## P63/mmc Zr(0001) on P63mc CdS(0001)A
r²SCAN+rVV10 results
minimum interfacial distance: 2.52 Å
interfacial dipole shift: 0.551 eV

## SrF<sub>2</sub> (111) (Fm-3m)/Ba<sub>4</sub>Ta<sub>2</sub>O<sub>9</sub> (0001) (P6<sub>3</sub>/m) heterostructure
r²SCAN+rVV10 with HSE06 band edges results
valence band discontinuity ΔE<sub>v</sub> (positive if higher in the film): -4.99 eV
conduction band discontinuity ΔE<sub>c</sub> (positive if higher in the film): -1.52 eV

## Sb on AlSb (001)
r2SCAN meta-GGA results
interfacial energy γ: 0.610 J/m²

## Zr<sub>2</sub>N<sub>2</sub>S (0001) (P6<sub>3</sub>/mmc) grown on Ge (111) (Fd-3m)
r²SCAN+rVV10 results
separation work: 0.823 J/m²
minimum interfacial distance: 2.02 Å
interfacial dipole shift: -0.353 eV